{"compound": "NiSnF6", "space_group": "R-3", "system": "-3% uniaxial strain along [0001], other dimensions held", "method": "r2SCAN meta-GGA", "remark": "without LO-TO splitting", "highest optical phonon frequency at Γ [cm-1]": 619}
{"compound": "orthorhombic ordered In0.25Ga0.5Al0.25As", "space_group": "Amm2, no. 38", "system": "[100] axis strained by -3%, remaining dimensions unchanged", "method": "HSE06 hybrid DFT", "remark": "without LO-TO splitting", "highest optical phonon frequency at Γ [cm-1]": 370}